{"compound": "V₂NbB", "space_group": "Cmcm", "method": "r2SCAN meta-GGA", "ε″ (interband, 0.5 eV)": 84, "ε″ (interband, 0.75 eV)": 55, "ε″ (interband, 1 eV)": 40, "ε″ (interband, 1.25 eV)": 32, "ε″ (interband, 1.5 eV)": 30, "ε″ (interband, 2 eV)": 25}
{"compound": "C12H16Cl2N2Si", "space_group": "P-1", "method": "r2SCAN+rVV10", "hole effective mass m_h* at 12° to the [110] axis [m0]": 2.4, "hole effective mass m_h* at 6° to the [011̄] axis [m0]": 6.6, "hole effective mass m_h* at 24° to the [11̄0] axis [m0]": 12}
{"compound": "BaPtSi2", "space_group": "Cmcm", "method": "r2SCAN meta-GGA", "ΔE_f [eV atom⁻¹]": -0.73}
{"compound": "Zn₃Ni₄Ta₂", "space_group": "P3̄m1", "method": "r2SCAN meta-GGA", "L*": 77, "CIELAB a*": 1, "b* (CIELAB color)": 1, "C* value in CIELAB color space": 2}
{"compound": "Pt₈Ba₂P", "space_group": "Amm2", "method": "r2SCAN meta-GGA", "ε″ (interband, 0.5 eV)": 61, "ε″ (interband, 0.75 eV)": 46, "ε″ (interband, 1 eV)": 41, "ε″ (interband, 1.25 eV)": 33, "ε″ (interband, 1.5 eV)": 25, "ε″ (interband, 2 eV)": 23}
{"compound": "NaYbCl4", "space_group": "P2/c", "method": "r2SCAN+rVV10 shifted to the HSE06 gap", "refractive index (589 nm, 36° from c)": 1.69, "index of refraction at 589 nm along a principal axis tilted 4° from b": 1.74, "index of refraction at 37° to the a-axis for a wavelength of 589 nm": 1.75}
{"compound": "AlIr₂Ta₂Sb", "space_group": "I4̄2d", "method": "r2SCAN shifted to the HSE06 gap", "calculated offset of the absorption onset above the band gap [eV]": 0.38, "optical absorption edge at 10 μm⁻¹ (direct transitions only) [eV]": 2.29, "coefficient of direct absorption for 589 nm light [per μm]": 3.2, "theoretical maximum power conversion efficiency of a 0.5 μm thick solar cell from direct absorption [%]": 22.1}
{"compound": "Mo₃W", "space_group": "Cmmm", "method": "r2SCAN meta-GGA", "ε″ (interband, 0.5 eV)": 15, "ε″ (interband, 0.75 eV)": 21, "ε″ (interband, 1 eV)": 21, "ε″ (interband, 1.25 eV)": 18, "ε″ (interband, 1.5 eV)": 20, "ε″ (interband, 2 eV)": 30}
{"compound": "In₃Rh₂", "space_group": "Immm", "method": "r2SCAN meta-GGA", "ε″ (interband, 0.5 eV)": 84, "ε″ (interband, 0.75 eV)": 22, "ε″ (interband, 1 eV)": 13, "ε″ (interband, 1.25 eV)": 12, "ε″ (interband, 1.5 eV)": 11, "ε″ (interband, 2 eV)": 9.6}
{"compound": "CaSc3In4", "space_group": "R-3m", "method": "r2SCAN meta-GGA", "λ_dip (reflectance) [nm]": 600, "reflectivity at the bottom of the spectral dip [%]": 52}
{"compound": "ZnCdKCl₅", "space_group": "C2/c", "method": "r2SCAN + spin-orbit coupling", "valence-band spin splitting [meV]": 0.00, "valence-band linear Rashba/Dresselhaus spin-splitting coefficient [eV Å]": 0.00, "conduction-band spin splitting [meV]": 0.00, "linear spin-splitting coefficient of the conduction band [eV Å]": 0.00}
{"compound": "AuNbHf", "space_group": "P4/nmm", "method": "r2SCAN meta-GGA", "EFG tensor eigenvalue V_zz for Hf [×10²¹ V/m²]": 0.73, "electric field gradient asymmetry η at the hafnium nucleus": 0.00, "modulus of the hafnium nuclear quadrupole coupling e²Qq/h [MHz]": 59.6, "highest Hf NQR frequency [MHz]": 12.8, "EFG tensor eigenvalue V_zz for Nb [×10²¹ V/m²]": 6.72, "electric field gradient asymmetry η at the niobium nucleus": 0.00}
{"compound": "CuAgPO₄", "space_group": "P2₁/c", "method": "r2SCAN meta-GGA", "B_0 [GPa]": 84}
{"compound": "Mo₄O₁₁", "space_group": "Pc", "method": "r2SCAN+U", "mass per unit volume [g/cc]": 4.00}
{"compound": "FeMnRb₂Br₆", "space_group": "C2/m", "method": "r2SCAN+U+rVV10 shifted to the HSE06 gap", "refractive index for 589 nm light polarised parallel to the b-axis": 1.93, "refractive index (589 nm, 56° from c)": 1.93, "index of refraction at 12° to the a-axis for a wavelength of 589 nm": 1.96}
{"compound": "Ga₂Ir₃Fe", "space_group": "P4/mmm", "method": "r2SCAN meta-GGA", "Fe spin moment magnitude (with SOC) [μB]": 3.38, "total spin magnetization with SOC [μB per formula unit]": 4.36}
{"compound": "YIrPdGe2", "space_group": "I-4m2", "method": "r2SCAN meta-GGA", "B_0 [GPa]": 139}
{"compound": "SnZnO₃", "space_group": "Pnma", "method": "r2SCAN meta-GGA", "EFG tensor eigenvalue V_zz for Zn [×10²¹ V/m²]": -4.84, "electric field gradient asymmetry η at the zinc nucleus": 0.70, "modulus of the zinc nuclear quadrupole coupling e²Qq/h [MHz]": 14.3, "highest Zn NQR frequency [MHz]": 3.97, "EFG tensor eigenvalue V_zz for Sn [×10²¹ V/m²]": 8.72, "electric field gradient asymmetry η at the tin nucleus": 0.47}
{"compound": "SrPdPtAl5", "space_group": "Imm2", "method": "r2SCAN meta-GGA", "B_0 [GPa]": 86}
{"compound": "Na2Cu2MnSe4", "space_group": "C2/m", "method": "r2SCAN + spin-orbit coupling", "magnetocrystalline anisotropy K [MJ/m³]": 0.54, "E_MAE [meV per magnetic atom]": 0.61, "anisotropy field [T]": 5.7, "magnetic hardness parameter": 3.47, "upper bound on (BH)_max [kJ/m³]": 11, "spin-only magnetisation [T]": 0.24}
{"compound": "La4SbP2O", "space_group": "Cmcm", "system": "121Sb Mössbauer spectrum", "method": "r2SCAN+rVV10", "Sb isomer shift relative to InSb [mm/s]": 1.22, "e²qQ for Sb [mm/s]": -5.99, "EFG tensor eigenvalue V_zz for Sb [×10²¹ V/m²]": 13.7, "electric field gradient asymmetry η at the antimony nucleus": 0.24}
{"compound": "C₁₁H₁₆NO₅P", "space_group": "P2₁", "method": "r2SCAN+rVV10", "m_h* along b [m0]": 1.4}
{"compound": "Pd₆NiTa₂", "space_group": "Fmmm", "method": "r2SCAN meta-GGA", "free-carrier plasma energy without interband screening [eV]": 3.13, "minimum unscreened plasma energy over polarizations [eV]": 2.67, "lowest bulk plasmon energy [eV]": 9.97, "solar energy absorption of an opaque layer [%]": 40, "daylight transmission at 10 nm thickness [%]": 17, "hyperbolic bandwidth [eV]": 0.00}
{"compound": "La3Mg2Pd2Si4", "space_group": "Immm", "method": "r2SCAN meta-GGA", "volume [Å³ per atom]": 22.1}